Simulation summary

| Crystal | Case | Theory | Remark | Result |
|---|---|---|---|---|
| bare Au(111) surface | ordered monolayer of the alcohol C10H5F17O (R-OH → RO* + ½ H2, R = 1H,1H,2H,2H-perfluorodecyl), 2.75 × 10¹⁴ molecules/cm², 1 per cell | BEEF-vdW on rev-vdW-DF2 geometries | this kind of calculation missed its lab check; such changes were mostly too negative; without the herringbone reconstruction | work function change upon coating 0.74 eV |
| bare Rh(111) | ordered monolayer of the phosphonic acid C6H2F5O3P (R-PO(OH)2 → RPO3H* + ½ H2, R = pentafluorophenyl), 2.68 molecules per nm², 1 per cell | rev-vdW-DF2 | this kind of calculation missed its lab check; such changes were mostly too negative | work function change upon coating -0.51 eV |
| hydroxylated rutile SnO2(110), with 4.7 terminal OH and 4.7 bridging OH per nm² | ordered monolayer of the aminosilane C12H29NSi (O-H* + R-SiMe2(NMe2) → O-SiMe2R* + HNMe2, R = octyl), 2.33 × 10¹⁴ molecules/cm², 1 per cell | BEEF-vdW on rev-vdW-DF2 geometries | this kind of calculation missed its lab check; sensitive to the slab's thickness; such changes were mostly too negative | ΔΦ (vacuum level shift, no band bending) -0.24 eV |
| bare rutile GeO2(110) | ordered monolayer of the amine C10H6F17N (R-NH2 → RNH2*, R = 1H,1H,2H,2H-perfluorodecyl), 2.8 molecules per nm², 1 per cell | optB88-vdW on rev-vdW-DF2 geometries | this kind of calculation missed its lab check; sensitive to the slab's thickness; such changes were mostly too negative | ΔΦ (vacuum level shift, no band bending) -1.38 eV |
| bare Pt(111) surface | ordered monolayer of the carboxylic acid C7H5F9O2 (R-COOH → RCOO* + ½ H2, R = 1H,1H,2H,2H-perfluorohexyl), 3 × 10¹⁴ molecules/cm², 1 per cell | rev-vdW-DF2 | this kind of calculation missed its lab check; such changes were mostly too negative | work function change upon coating -0.08 eV |
| bare RuAl(110) | ordered monolayer of the phosphonic acid C8H19O3P (R-PO(OH)2 → RPO3* + H2, R = octyl), 3.99 molecules per nm², 1 per cell | rev-vdW-DF2 | this kind of calculation missed its lab check; r2SCAN+rVV10's magnetism here may be an artefact; such changes were mostly too negative | work function change upon coating -1.34 eV |
| hydroxylated monoclinic HfO2(001), with 7.6 bridging OH per nm² | ordered monolayer of the aminosilane C10H17NSi (O-H* + R-SiMe2(NMe2) → O-SiMe2R* + HNMe2, R = phenyl), 2.53 molecules per nm², 2 per cell | rev-vdW-DF2 | this kind of calculation missed its lab check; such changes were mostly too negative | ΔΦ (vacuum level shift, no band bending) -0.48 eV |
| bare Ta(110) | ordered monolayer of the phosphonic acid C12H24F3O3P (R-PO(OH)2 → RPO3H* + ½ H2, R = 12,12,12-trifluorododecyl), 3.26 molecules per nm², 1 per cell | BEEF-vdW on rev-vdW-DF2 geometries | this kind of calculation missed its lab check; such changes were mostly too negative | work function change upon coating -1.79 eV |
| 4H-SiC(0001) with one OH on every top-layer Si atom | ordered monolayer of the silanetriol C12H25F3O3Si (O-H* + R-Si(OH)3 → O-Si(OH)2R* + H2O, R = 12,12,12-trifluorododecyl), 4.07 × 10¹⁴ molecules/cm², 1 per cell | r2SCAN+rVV10 on rev-vdW-DF2 geometries | this kind of calculation missed its lab check; on the hexagonally stacked one of this polytype's two terraces; such changes were mostly too negative; the silanes aren't cross-linked; the uncoated slab has two close forms, which differ in work function | ΔΦ (vacuum level shift, no band bending) 2.47 eV |
| bare Ag(111) surface | ordered monolayer of the carboxylic acid C12H25NO2 (R-COOH → RCOO* + ½ H2, R = 11-aminoundecyl), 3.97 × 10¹⁴ molecules/cm², 2 per cell | r2SCAN+rVV10 on rev-vdW-DF2 geometries | this kind of calculation missed its lab check; such changes were mostly too negative | work function change upon coating -0.91 eV |
| bare Re(0001) surface | ordered monolayer of the phosphonic acid C10H6F17O3P (R-PO(OH)2 → RPO3H* + ½ H2, R = 1H,1H,2H,2H-perfluorodecyl), 3.05 × 10¹⁴ molecules/cm², 1 per cell | optB88-vdW on rev-vdW-DF2 geometries | this kind of calculation missed its lab check; such changes were mostly too negative; noisy by about 0.05 eV | work function change upon coating -0.45 eV |
| bare AlN(10-10) surface | ordered monolayer of the phosphonic acid C12H11O3P (R-PO(OH)2 → RPO3H* + H*, R = biphenyl-4-yl, H* on a surface anion), 2.59 × 10¹⁴ molecules/cm², 2 per cell | optB88-vdW on rev-vdW-DF2 geometries | this kind of calculation missed its lab check; such changes were mostly too negative; protons moved, so the layer isn't quite the equation's product | ΔΦ (vacuum level shift, no band bending) 1.45 eV |
| bare Ni(111) surface | ordered monolayer of the thiol C12H10S (R-SH → RS* + ½ H2, R = biphenyl-4-yl), 3.85 × 10¹⁴ molecules/cm², 2 per cell | optB88-vdW on rev-vdW-DF2 geometries | this kind of calculation missed its lab check; such changes were mostly too negative; noisy by about 0.05 eV | work function change upon coating -1.45 eV |
| bare WC(0001), ending in W | ordered monolayer of the thiol C18H38S (R-SH → RS* + ½ H2, R = octadecyl), 5.47 × 10¹⁴ molecules/cm², 2 per cell | r2SCAN+rVV10 on rev-vdW-DF2 geometries | this kind of calculation missed its lab check; such changes were mostly too negative | work function change upon coating -2.72 eV |
| bare tetragonal SrTiO3(001), SrO-ended | ordered monolayer of the thiol C12H26S (R-SH → RS* + H*, R = dodecyl, H* on a surface anion), 3.3 molecules per nm², 1 per cell | r2SCAN+rVV10 on rev-vdW-DF2 geometries | this kind of calculation missed its lab check; such changes were mostly too negative | ΔΦ (vacuum level shift, no band bending) 2.58 eV |
| bare Cu(110) | ordered monolayer of the thiol C10H5F17S (R-SH → RS* + ½ H2, R = 1H,1H,2H,2H-perfluorodecyl), 3.72 molecules per nm², 2 per cell | r2SCAN+rVV10 on rev-vdW-DF2 geometries | this kind of calculation missed its lab check; without the metal adatoms that real thiolates bind; such changes were mostly too negative; a thicker slab binds a little more weakly | work function change upon coating 0.81 eV |